Computed values

Compound  Symmetry  Case  Method  Remark  Calculated bandgap energy [eV]
monoclinic Ba₂GeS₃  C2/c  -  HSE03  -  2.69
orthorhombic Ir₂Co₃PtAl₂  Pmmm  -0.5% equibiaxial strain in (001)  HISS  -  0.00
monoclinic Pb₅SSe₄  C2/m  -  MS0  -  0.54
Hf₃TiSe₈  -  two-dimensional (2D) nanosheet  HSE06 hybrid DFT  -  0.93
monoclinic Na₂AgBiS₄  P2  -  HSE06 hybrid DFT  -  0.00
YZrPt2  P4/mmm  -  HSE06 hybrid DFT  -  0.00
BaMn2NP  Cmcm  -  HSE06 hybrid DFT  not the ground state  0.00
tetragonal MgSc₂Zr  P4/mmm  -  optB88-vdW  -  0.00
tetragonal Hf₂MoCo₆Al₃  P4/mmm  +3.6% biaxial (001) strain at constant perpendicular cell length  PBEsol+DMFT  -  0.00
HgCN2  P21/c  at 2 GPa  HSE06 hybrid DFT  -  3.08
trigonal ZrPt₄S₇Se₃  P3m1  -  MN12-SX  -  0.41
rhombohedral Pb₂SnCdTe₄  R3m  R3m atomic arrangement with 10% mixed pairs  GW (G0W0 from r²SCAN)  -  0.25
tetragonal LiZnCdGaSe₄  I4̄  +2.25% biaxial (110) strain at constant perpendicular cell length  HSE06 hybrid DFT  -  2.32
tetragonal carbon tetraiodide (CI₄)  I4̄2m  [110] axis strained by +1.6%, remaining dimensions unchanged  HSE06+D3  -  2.18
orthorhombic Ca₂CdPBi  Cmc2₁  -  HSE06 hybrid DFT  -  0.79
rhombohedral Pb₃CdTe₄  R3̄m  -  GW (G0W0 from r²SCAN)  -  0.66
monoclinic C₆H₃F₃  C2/c  external pressure of 4.5 GPa  DFT-LDA  -  4.14
Pb7SSe5Te  R3m  -  HSE06 hybrid DFT  -  0.87
rhombohedral fluorine (F)  R3̄m  external pressure of 6 GPa  HSE06+D3  doubtful: two programs disagree under rVV10  5.41
dry ice (carbon dioxide)  -  +3% [110] uniaxial strain  DSH  -  12.31
triclinic C₅H₉NSe₃S  P1  -  LC-ωPBE  -  7.56
monoclinic Fe₃Mn₂Pt₄Ni₃  P2/m  -  r2SCAN meta-GGA  not the ground state  0.00
orthorhombic Ge₃Si₃C₂  Pmm2  -1.2% [001] uniaxial strain  WC  -  0.00
trigonal Ga₃Se₂S  P3m1  external pressure of 2 GPa  vdW-DF-cx  -  0.97